Simulation summary

crystal & symmetry & system & method & remark & result \\
\hline
diamond cubic Si & Fd-3m & Ge on Si's site next to interstitial F, net spin 1 μB at charge 0 and 0 μB at charge -1, in a metastable form at charge 0 & DD-r2SCAN & one charge is never the lowest (negative U); the pair isn't bound at some charges; such values missed their lab check & vertical emission energy if radiative (electron capture at charge 0) 0.92 eV; vertical photoionization energy (hole release from charge 0) 0.23 eV \\
non-crystalline Ga-Zn oxide of metal composition Ga:Zn = 1:1 & - & Zn atom (bonded to 4 O; 3.69 Å from the defect) at an O vacancy (charge 0; the missing O was bonded to 2 Ga and 1 Zn; nearest metals Ga at 1.2 Å, Ga at 1.7 Å, Zn at 2.7 Å, Ga at 3.1 Å and Zn at 3.3 Å) & r2SCAN & such values missed their lab check; a learned potential made the glass & quadrupole coupling C_Q of ⁶⁷Zn 26.5 MHz; field-gradient asymmetry η 0.47 \\
CoYGe2 & Cmcm, No. 63 & - & r2SCAN + SOC & not checked against measurements & ballistic conductance per area (across the (111) plane) 0.644 ×10¹⁵ S/m²; ballistic conductance per area (mean over all planes) 0.549 ×10¹⁵ S/m² \\
monoclinic zirconium dioxide & - & Ti-C pair (TiZr–CO), charge +1, spin 1/2, on the O site with 3 Zr at a mean 2.09 Å, about C1 symmetry, nucleus: Zr with 7 O at 2.03 to 2.38 Å, 3.16 Å from the atom with the most spin & r2SCAN on HSE06 geometries & hardly checked against measurements for such a metal; this charge is never the stable one; the isotropic part is numerically unsure by about 3 MHz; the isotropic part lacks core polarization; in a test radical the isotropic part was over 25% off the all-electron value & isotropic ⁹¹Zr hyperfine coupling a -9.38 MHz \\
gaseous Sn(MeCp)2 & - & name: bis(methylcyclopentadienyl)tin & G0W0@ωB97X-D3(BJ)//ωB97X-D3(BJ) & not checked against measurements & binding energy of occupied level 14 (counted from the highest, with levels of like energy grouped) 16.4 eV; binding energy of occupied level 15 (counted from the highest, with levels of like energy grouped) 17.4 eV; binding energy of occupied level 16 (counted from the highest, with levels of like energy grouped) 17.7 eV; binding energy of occupied level 17 (counted from the highest, with levels of like energy grouped) 21.0 eV; binding energy of occupied level 18 (counted from the highest, with levels of like energy grouped) 21.9 eV; binding energy of occupied level 19 (counted from the highest, with levels of like energy grouped) 23.6 eV \\
Pt (platinum) & Fm-3m, No. 225 & free-standing (111) slab, 0.68 nm thick,, 3 layers of atoms, upper face decorated with ordered nitrogen adatoms (7.5 nm⁻²), J ∥ [1-21], T = 300 K & PBEsol & not checked against measurements; the adsorbed layer is unstable against desorbing as molecules & ballistic conductance per width (Fermi level shifted by -0.2 eV) 10.5 G₀/nm; ballistic conductance per width (Fermi level shifted by -0.1 eV) 10.5 G₀/nm; ballistic conductance per width (Fermi level shifted by +0.1 eV) 8.44 G₀/nm; ballistic conductance per width (Fermi level shifted by +0.2 eV) 7.99 G₀/nm \\
reaction Co(tmeda)Cl2* → Co(CH3N(CH2)CH2CH2N(CH3)CH3)Cl2* + H* on Si-terminated CoSi2(111) precovered with 2.7 N(CH3)2 per nm² & - & 1.49 nm² cell, tmeda: tetramethylethylenediamine & harmonic transition-state theory on r2SCAN+rVV10//rev-vdW-DF2 & the same calculation in rev-vdW-DF2 missed its lab check on clean surfaces' barriers; may be too fast, as any rise to the separated fragments isn't counted; further bonds break past the saddle & log10 of the reaction probability per collision from the gas (300 °C, if the layer doesn't block it) -9.2 \\
the reaction 5 MoO2Br2(g) + 18 SiH3N(CH3)2(g) → Mo5Si3(s) + 18 CH3NCH2(g) + 5 SiBr2(g) + 10 SiO(g) + 36 H2(g) & - & - & rev-vdW-DF2 & this method missed its lab check, putting depositions too far uphill & electronic reaction energy 38.22 eV; reaction free energy with each gas at 1 bar (200 °C) 5.06 eV; reaction free energy with each gas at 1 bar (300 °C) -0.85 eV; reaction free energy with each gas at 1 bar (400 °C) -6.80 eV \\
breakdown of CCHCHCC already adsorbed on Si/Ti-terminated Ti5Si3(0001) into CHCHC* and C2* & - & - & optB88-vdW//rev-vdW-DF2 & the same calculation in rev-vdW-DF2 missed its lab check; the program warned about an electronic state & activation barrier from the adsorbed reactant 1.05 eV \\
AlSc & Pm-3m, No. 221 & Cl at a vacancy of Al near Al on Sc's site & LAK + defect scattering theory & not checked against measurements; may not be converged with the cell's size; may depend on the cell's size & residual resistivity in the dilute limit 49.4 μΩ cm per at.% \\
amorphous indium gallium magnesium oxide (In:Ga:Mg = 1:1:1 in atomic ratio) with interstitial hydrogen & - & E_F = E_CBM, μ = ½E(H2) & HSE06 & a learned potential made the glass; the activation energy is too high, to judge by measurements on In-Ga-Zn oxides & standard deviation over samples of the lowest formation energy plus long-range migration barrier (charge +1) 0.10 eV \\
missing O atom near the interface of a HfO2 film on Ge(001) & - & 3.4 Å into the amorphous HfO2 from interface 1, the upper (001) face of Ge against HfO2, at a site bonded to 3 Hf, Fermi level at the VBM of Ge, against O2 molecules & HSE06 & one site in one model; includes a wider rearrangement of the stack; the defect moves or rebonds away from this site; not checked against measurements & formation energy (charge 0) 2.77 eV \\
monoclinic arsenic selenide & - & Bi on the Se site (BiSe), occupying 4e with 2 As neighbours at an average 2.45 Å & HSE06 & spin-orbit coupling matters here, and is left out; a charge may not be stable; not checked against measurements & transition level above valence band (+3/+1) 0.06 eV; transition level below conduction band (+3/+1) 1.98 eV \\
hydroxylated α-Al2O3 (0001) facet with bridge-bonded OH at a surface concentration of 15.3/nm² & - & C atom (in C10H14IrO4; bonded to H and 2 C; C-C 1.40 Å) of the adsorbed product of the step O-H* + Ir(acac)3 → O-Ir(acac)2* + Hacac, adsorbed at a surface density of 0.73 × 10¹⁴ per cm² & PBEsol ΔSCF on r2SCAN+rVV10 geometries & not checked against measurements; the product may have lower forms & core-level C 1s binding-energy shift (relative to C bonded to H and 2 C in gaseous Ir(acac)3) -0.89 eV \\
4H-silicon carbide & P6_3mc, No. 186 & interstitial Au atom (Au(i)), 4H polytype, charge +2, spin 1/2, about Cs symmetry, nucleus: C with 4 Si at 1.88 to 1.89 Å, 2.86 Å from the atom with the most spin & r2SCAN on HSE06 geometries & in a test radical the isotropic part was over 25% off the all-electron value & isotropic ¹³C hyperfine coupling a 15.0 MHz; axial ¹³C hyperfine coupling b (A∥ = a + 2b) 4.12 MHz \\
gaseous Sc(OMe)2 & - & name: dimethoxoscandium & binary-encounter-Bethe (BEB) theory on G0W0 levels//ωB97X-D3(BJ) & not checked against measurements & electron-impact ionization rate coefficient (Maxwellian electrons, kT = 2 eV) 1.5e-15 m³/s; electron-impact ionization rate coefficient (Maxwellian electrons, kT = 3 eV) 6.5e-15 m³/s; electron-impact ionization rate coefficient (Maxwellian electrons, kT = 5 eV) 2.8e-14 m³/s; electron-impact ionization rate coefficient (Maxwellian electrons, kT = 10 eV) 1.1e-13 m³/s \\